Simulation summary

With r²SCAN, we obtain for GaPd2Sc4Zn in R-3m an interband ε2 at 3 eV of 8.1 and an interband ε2 at 5 eV of 11.
Calculations on C26H26Cd2N4O10 in P-1 with r2SCAN+rVV10 yield an average Bader charge of N of -1.33 e, an average Bader charge of H of 0.16 e, an average Bader charge of Cd of 1.38 e, an average Bader charge of C of 0.42 e and an average Bader charge of O of -1.26 e.
With r²SCAN, we obtain for Fe3Ni4Pt4 in Immm an iron 3d density of states at the Fermi energy per eV per iron atom of 0.59, a nickel 3d density of states at the Fermi energy per eV per nickel atom of 1.01 and a platinum 5d density of states at the Fermi energy per eV per platinum atom of 0.31.
With r²SCAN, we obtain for GaNiPtTi in I-4m2 a shear modulus G of 71.8 GPa, a Young's modulus of 191 GPa, a Poisson ratio (ν) of 0.33, a density ρ of 11.1 g/cm³, a modulus of hydrostatic compression of 192 GPa and a universal anisotropy index (5G_V/GR + KV/KR − 6) of 0.48.
Calculations on Cu3Te3Tl in R-3 with r2SCAN+rVV10 yield a calculated energy gap of 0.00 eV.
With r²SCAN, we obtain for Cs3F6La in C2/m a dNN(La–F) of 2.33 Å and a dNN(Cs–F) of 2.91 Å.
With r²SCAN, we obtain for Ir-193 Mossbauer data on Al2IrNTi3 in Fd-3m an Ir Mössbauer isomer shift with respect to iridium metal of 1.23 mm/s.
Calculations on AcAgCaTe3 in P2_1/m with r2SCAN+rVV10 yield a dNN(Ag–Te) of 2.86 Å, a dNN(Ca–Te) of 3.13 Å and a dNN(Ac–Te) of 3.32 Å.
Calculations on Ni6Pt in C2/m with r²SCAN yield a 11 component of the elastic stiffness tensor in Voigt notation of 286 GPa, a 12 component of the elastic stiffness tensor in Voigt notation of 172 GPa, a 13 component of the elastic stiffness tensor in Voigt notation of 159 GPa, a 22 component of the elastic stiffness tensor in Voigt notation of 363 GPa, a 23 component of the elastic stiffness tensor in Voigt notation of 122 GPa and a 33 component of the elastic stiffness tensor in Voigt notation of 369 GPa.
With r²SCAN, we obtain for As2Na3ScSe6 in C2/m an a-axis hole effective mass of 0.30 m_0, a hole mass along the b-axis of 0.54 m_0 and a hole effective mass perpendicular to the ab plane of 2.2 m_0.
Calculations on Ti2CuZn in P4/mmm with r²SCAN yield an average volume per atom of 14.9 A^3/atom.
Calculations on C9H7BrCl3N3 in P2_1 with r2SCAN+rVV10 yield a dNN(C–H) of 1.08 Å, a dNN(C–N) of 1.32 Å, a dNN(N–N) of 1.35 Å, a dNN(C–C) of 1.37 Å, a dNN(C–Cl) of 1.78 Å and a dNN(C–Br) of 1.86 Å.
With r2SCAN shifted to the HSE06 gap, we obtain for LiCa2NS in P4/mmm an index of refraction at 589 nm for light polarized perpendicular to the c-axis of 2.51 and a n (E ∥ c, λ = 589 nm) of 2.21.
Calculations on CoGeSc2Si in C2/m with r²SCAN yield a density of electronic states at εF of 0.54 per eV per atom.
With r2SCAN+rVV10, we obtain for C13H17BrCl2N2OPtS in P-1 a formation energy of -0.17 eV/atom.
Calculations on KFe2Al3Si2O10(OH)2 in P1 with r2SCAN+U yield a K 3p orbital occupancy per atom of 6.0, an occupied K 3p band center relative to the valence band maximum of -12.83 eV, a Fe 3d orbital occupancy per atom of 6.2, an occupied Fe 3d band center relative to the valence band maximum of -3.14 eV, an Al 3p orbital occupancy per atom of 0.7 and an occupied Al 3p band center relative to the valence band maximum of -5.60 eV.
With r²SCAN, we obtain for Ca2AcNbO6 in Pc an O 2p orbital occupancy per atom of 5.0 and an occupied O 2p band center relative to the valence band maximum of -1.55 eV.
Calculations on AuMnPtZn in I-4m2 with r²SCAN yield a Zn 3d orbital occupancy per atom of 10 and a Zn 3d-band center vs. EF (occupied states) of -7.72 eV.
With r²SCAN, we obtain for Fe3Ni in P4/mmm a CIELAB lightness L* of 79, an a* coordinate in CIELAB color space of -1, a CIELAB b* of 1 and a C* value in CIELAB color space of 1.
Calculations on AgRuZr2 in P4/mmm with r²SCAN yield a spectral width of the hyperbolic regime of 0.00 eV and an interband ε2 averaged over 800–2500 nm of 34.
With r2SCAN+U, we obtain for FeKMo2O8 in C2/c a spacing between the uppermost valence band and the next one of like spin of 0.00 eV.
Calculations on Cl7NaTi2 in P2_1/m with r2SCAN+U+rVV10 yield a Bader volume averaged over Na sites of 10.6 Å3, a Bader volume averaged over Ti sites of 9.5 Å3 and a Bader volume averaged over Cl sites of 30.5 Å3.
Calculations on Hf2Zn2C in R-3m with r²SCAN yield a bulk modulus of 110 GPa.
Calculations on Ba4LaO30Ta10 in Imm2 with r²SCAN yield an average Bader charge of Ba of 1.66 e, an average Bader charge of La of 2.14 e, an average Bader charge of Ta of 3.02 e and an average Bader charge of O of -1.30 e.